Relaxed structures from a DFT study of the aqueous cleavage of the Ge-H bond of GeH(SiH3)2-H (a cluster model of SiGe) by water (helped by NH3); 3 further explicit waters

They can include metastable forms and fragments. Learned potentials proposed many of the starting structures.

The reactants' complex (1 Ge, 19 H, 1 N, 4 O and 2 Si atoms, singlet), relaxed in B3LYP-D4 in a continuum of water:
27
pbc="F F F"
Si 0.01 -2.196 0.419
Ge 2.316 -1.603 0.213
Si 2.805 0.08 -1.414
H 2.832 -1.129 1.592
O -0.817 0.317 -2.21
N 1.078 1.637 2.01
O -3.244 0.802 0.646
O -3.291 -0.897 -1.516
O -0.814 1.927 0.091
H -0.128 -3.279 1.43
H -0.525 -2.696 -0.872
H -0.8 -1.037 0.867
H 3.119 -2.875 -0.149
H 2.422 -0.383 -2.772
H 2.089 1.344 -1.115
H 4.267 0.358 -1.413
H 1.148 0.67 2.336
H -0.733 0.893 -1.419
H 0.893 2.213 2.834
H 2.008 1.896 1.672
H -1.656 -0.166 -2.054
H -3.18 0.353 1.502
H -2.36 1.229 0.513
H -3.329 -0.356 -0.688
H -3.148 -1.806 -1.213
H -0.099 1.827 0.807
H -0.865 2.876 -0.097

The products' complex (1 Ge, 19 H, 1 N, 4 O and 2 Si atoms, singlet), relaxed in B3LYP-D4 in a continuum of water:
27
pbc="F F F"
Si -2.55 -0.566 -1.621
Ge -0.889 1.002 -0.884
Si 0.945 1.325 -2.39
H -1.366 -2.624 1.018
O 3.786 -0.33 -0.007
N -1.927 -0.091 2.601
O 2.214 1.428 1.397
O -0.121 0.313 0.637
O 1.425 -1.918 0.047
H -3.256 -0.024 -2.811
H -3.539 -0.813 -0.54
H -1.901 -1.85 -1.987
H -1.535 2.35 -0.479
H 1.961 2.224 -1.786
H 1.575 0.022 -2.714
H 0.434 1.941 -3.643
H 3.959 0.03 -0.89
H 3.286 0.382 0.466
H -2.812 -0.431 2.217
H -0.801 0.169 1.382
H -1.607 -0.797 3.268
H 1.32 1.068 1.15
H -1.786 -3.25 1.118
H -2.143 0.75 3.142
H 2.217 2.34 1.071
H 2.294 -1.471 -0.036
H 0.815 -1.179 0.277
